First-principles data

Task: estimate the HSE06 hybrid DFT result for Na2Ag3F8 (P-1).
Answer: theoretical minimum direct energy gap 2.78 eV

Q: What does r2SCAN meta-GGA give for Ni9IrGa2 (P4/mmm)?
A: The density of states at the Fermi level with spin-orbit coupling is 0.95 per eV per atom.

Q: What does r2SCAN+rVV10 give for Sr2IrGa (R3m)?
A: The optical dielectric constant (real part, 633 nm) is 0.20 and the imaginary part of the dielectric constant at a wavelength of 633 nm is 10.

Q: What does r2SCAN+rVV10 give for PaHCl6 (P-1)?
A: The hole effective mass at 27° from [1−1−1] is 2.1 m₀, the hole effective mass at 18° from [1−11] is 4.5 m₀ and the hole effective mass at 10° from [110] is 20 m₀.

Q: What does r2SCAN meta-GGA give for Pt3AgAu2 (P-3m1)?
A: The reflectance at 450 nm is 57 %, the reflectance at 550 nm is 62 %, the reflectance at 633 nm is 65 % and the reflectance at 650 nm is 65 %.

Task: estimate the r2SCAN meta-GGA result for Cu6TiGeSe8 (F-43m).
Answer: absorption cross section per unit volume of a small sphere in water from 400 to 700 nm 18 μm²/μm³ and absorption cross section per unit volume of a small sphere in water from 700 to 1350 nm 9.8 μm²/μm³

Q: What does r2SCAN meta-GGA give for NbNi2Pd3 (Cmmm)?
A: The unscreened free-carrier plasma energy ħω_p is 3.56 eV, the minimum unscreened plasma energy over polarizations is 2.64 eV, the α_s (opaque sample) is 37 %, the visible light transmittance of a 10 nm film is 12 %, the spectral width of the hyperbolic regime is 0.00 eV and the mean imaginary part of the interband dielectric function from 800 to 2500 nm is 46.

Task: estimate the r2SCAN meta-GGA result for Sr6In2O (Fm-3m).
Answer: average partial charge on strontium by Bader partitioning 1.19 e, average partial charge on indium by Bader partitioning -2.53 e and average partial charge on oxygen by Bader partitioning -1.56 e